Computed values

r²SCAN gives CN2Ti8 in C2/m a ΔHf of -0.92 eV/atom.
the study of a defect in HSE06 (on r2SCAN's structures) predicts that the Mg_Li defect in Li3O12P3Sb2 in P21/c has a defect acceptor charge transition level (CTL) relative to EV from the HSE06 hybrid functional of 3.96 eV, a depth of the deepest CTL from the closest band edge (HSE06 hybrid functional) of 1.14 eV and an impurity donor depth below the bottom of the conduction band with the HSE06 hybrid functional of 1.14 eV.
r²SCAN gives MgN4Ta2 in R-3 a volume per atom of 15.4 Å^3/atom.
r2SCAN+rVV10 predicts that K2Ba6Ge4Te5 in C2 has a density of 4.69 g cm⁻³, an energy above the convex hull of competing phases of 165 meV/atom and a cohesive energy (E_coh) of 3.86 eV/atom.